Calculated properties

- Al₂InP₃ (010) surface (Imm2, #44), 17.8 Å thick film: PBE+D3(BJ) calculated E_g^dir 1.650 eV
- Al₂RhCo (110) surface (P4/mmm, #123), 8.3 Å thick film: SevenNet-0 (machine-learned potential) surface formation energy 1.98 J/m^2
- NiSi₂ (100) surface (I4/mcm, #140), 8.2 Å thick film: PBE (remark: doubtful: it includes the strain energy of another functional's geometry) surface formation energy 1.23 J/m^2
- Zn₃MgO₄ (Amm2, #38), neutral point defect Zn_{Mg}, 32-site supercell, all Δμ = 0 relative to the elemental phases: LDA (remark: doubtful: it includes the strain energy of another functional's geometry) formation enthalpy 2.16 eV
- Nb₅CN₄ (I4/m, #87): SevenNet-0 (machine-learned potential) cell volume per atom 11.2 Å³/atom
- In₃AgNi (11-20) surface (P3m1, #156), 7.0 Å thick film: PBE surface formation energy 0.59 J/m^2
- FeCo2Ni2 (C2/m), (100) surface, 14.2 Å film: r2SCAN calculated electronic band gap 0.00 eV
- W₂SSe₃ (Pmn2₁, #31): r2SCAN+D3(BJ) lattice parameter along the a axis 3.266 Å, unit-cell edge length b 12.96 Å, c lattice constant 5.650 Å
- NbTaO₅ (Pm, #6), neutral point defect V_{Nb}, 28-site supercell, all Δμ = 0 relative to the elemental phases: PBE formation enthalpy 15.02 eV
- CdAg₄SrO₄ (C2, #5), neutral point defect V_{O} (4-fold site), 30-site supercell, all Δμ = 0 relative to the elemental phases: r2SCAN (remark: doubtful: it includes the strain energy of another functional's geometry) formation enthalpy 2.38 eV
- NiPdGeSi (Pmm2, #25): SevenNet-0 (machine-learned potential) incompressibility 149 GPa
- Si8C7N (Fmm2), close pair: PBEsol+D3 (remark: doubtful: it includes the strain energy of another functional's geometry) pair interaction energy (negative = attractive) 0.435 eV
- ZrO2 (P42/nmc), (100) surface, 7.2 Å film: revPBE valence band maximum below the vacuum level 5.87 eV
- Al4TeSeS2, neutral Te vacancy in a sheet, 32-atom cell: r2SCAN z_max − z_min of the atomic positions 5.227 Å, mean radial shift ⟨Δr⟩ of the defect's first neighbours (negative if inward) -0.297 Å, largest displacement magnitude among host-lattice atoms 0.454 Å
- Sc₃Sb₅Te₁₂, free-standing 2D crystal: PET-OMAD-S (machine-learned potential) (remark: doubtful: the cell and its end members may not have kept one structure) mixing enthalpy ΔH_mix with respect to Sc₂Te₃ and Sb₂Te₃ in the same 2D structure -2.081 meV/atom
- rock-salt AgCl (110) surface, 11.9 Å thick film: RPBE valence band maximum below the vacuum level 5.62 eV [observed: AgCl (Fm-3m): ionisation energy 6 eV (photoemission threshold)]
- AlGaIn₂N₄ (I-4, #82), neutral point defect V_{Ga}, 32-site supercell, all Δμ = 0 relative to the elemental phases: PBEsol formation enthalpy 7.73 eV
- Si₆SnGe₅ (P31m, #157): GFN1-xTB (tight binding) cell volume per atom 23.6 Å³/atom
- Ga₂PAs (11-20) surface (R3m, #160), 9.7 Å thick film: PBE valence band maximum below the vacuum level 4.96 eV
- NiPtRu₂ (010) surface (C2/m, #12), 5.4 Å thick film: r2SCAN+rVV10 (remark: doubtful: it includes the strain energy of another functional's geometry) surface formation energy 2.95 J/m^2
- Al₃CuAg (11-20) surface (P3m1, #156), 8.4 Å thick film: PBEsol surface formation energy 0.97 J/m^2
- SnSi₃ (11-20) surface (R3m, #160), 6.1 Å slab, dangling bonds saturated with H: rVV10 E_vac − E_CBM 3.50 eV
- Zn₄Te₂SeS (P-42m, #111): PBE hole effective mass (harmonic mean over directions) 0.199 mₑ, modulus of rigidity (Hill average) 25.94 GPa, aggregate Young's modulus Y (VRH) 66.74 GPa, highest phonon frequency at q = 0 for the cell used in the calculation 253.4 1/cm, Zn₄Se₃S–Zn₄Te₃S mixing energy (P-43m endmembers as reference) 13.45 meV/atom, Poisson's ratio ν_H in the Hill approximation 0.286
- TiOCl (Pmmn), sheet, 1 layer: r2SCAN+D3(BJ) enthalpy of formation -2.56 eV/atom